Simulation summary

With DFT-r2SCAN, we obtain for cadmium at the tungsten position in ReO3-type WO3 (1 out of 8) a substitution energy of 13.0 eV. With DFT-r2SCAN, we obtain for titanium at the tantalum position (next to 6 Al and 6 Ta) in AlTa2 [I4_1/amd] (1 out of 16) a substitution energy of -0.3 eV. With DFT-r2SCAN, we obtain for Rb substituting for Ba in Ruddlesden-Popper Ba2ZrO4 [I4/mmm] (1 in 10) a substitution energy of 4.5 eV. With r2SCAN+D3(BJ), we obtain for rhodium at the silicon position in hexagonal WSi2 (1 out of 18) a substitution energy of 0.4 eV. Calculations on lutetium at the tantalum position in θ-TaN [P-6m2] (1 out of 18) with DFT-HSE06 yield a substitution energy of 1.8 eV. Calculations on Mg substituting for Mn in Mn2Al [I4/mmm] (1 in 18) with DFT-PBEsol yield a substitution energy of 2.5 eV. Calculations on Bi substituting for Ca in CaLaCuSSe2 [Cmcm] (1 in 6) with DFT-r2SCAN yield a substitution energy of 5.0 eV. With DFT-r2SCAN, we obtain for arsenic at the iron position in L12 PtFe3 (1 out of 24) (remark: doubtful: the cells may differ in a second way, such as a distortion that only some of them made, so their differences needn't come from the stated change) a substitution energy of 0.0 eV. With MACE-MPA-0 (machine-learned potential), we obtain for scandium at the zirconium position in Pt3RhZr2Si4 [P-4m2] (1 out of 8) a substitution energy of -0.3 eV. With DFT-PBEsol, we obtain for In substituting for Pb in CaPbF6 [Fm-3m] (1 in 4) a substitution energy of 0.8 eV. With GAM, we obtain for Li substituting for Zn in TiZnIn2 [P4/mmm] (1 in 8) (remark: doubtful: it includes the strain energy of another functional's geometry) a substitution energy of 0.0 eV. Calculations on iodine at the tellurium position (site 1 of 3) in Zr5Te6 [P-3m1] (1 out of 18) with DFT-PBEsol yield a substitution energy of 0.5 eV. With optB86b-vdW, we obtain for niobium at the silver position (site 2 of 2) in Ag3PSe4 [Pmn2_1] (1 out of 12) (remark: doubtful: it includes the strain energy of another functional's geometry) a substitution energy of -0.1 eV. Calculations on Ga substituting for Si in SrRhGeSi2 [I4mm] (1 in 10) with DFT-HSE06 yield a substitution energy of 0.0 eV. Calculations on iron at the tin position in a sheet of SnSeTe (1 out of 8) with SevenNet-l3i5 (machine-learned potential) (remark: doubtful: it includes the strain energy of another functional's geometry) yield a substitution energy of 0.4 eV. Calculations on bismuth at the selenium position (site 1 of 3) in a sheet of PtHf2S3Se3 (1 out of 9) with DFT-HSE06 (remark: doubtful: it includes the strain energy of another functional's geometry) yield a substitution energy of 2.0 eV. With SevenNet-0 (machine-learned potential), we obtain for sulfur at the oxygen position (3-fold site) in AuPt2CaO6 [C2/m] (1 out of 18) a substitution energy of 2.1 eV. With DFT-HSE06, we obtain for palladium at a substitutional site in hexagonal close-packed Ti (1 out of 36) a substitution energy of -0.7 eV. Calculations on Si substituting for Al in InAlO2 [R-3m] (1 in 7) with DFT-HSE06 (remark: doubtful: it includes the strain energy of another functional's geometry) yield a substitution energy of 1.4 eV. With DFT-r2SCAN, we obtain for scandium at the yttrium position in AgYMg2 [Cmcm] (1 out of 8) a substitution energy of 0.5 eV. Calculations on arsenic at the palladium position in L12 Pd3Ti (1 out of 24) with DFT-PBEsol yield a substitution energy of 1.9 eV. Calculations on Ge substituting for Hg in cinnabar-type HgSe [P3221] (1 in 12) with DFT-HSE06 (remark: doubtful: it includes the strain energy of another functional's geometry) yield a substitution energy of 0.7 eV. With r2SCAN+SOC, we obtain for antimony at the germanium position in AlPt7Ge2 [I4/mmm] (1 out of 6) (remark: doubtful: it includes the strain energy of another functional's geometry) a substitution energy of 0.5 eV. Calculations on Ge substituting for As in BaPt2As2 [I4/mmm] (1 in 10) with DFT-PBEsol yield a substitution energy of 0.1 eV.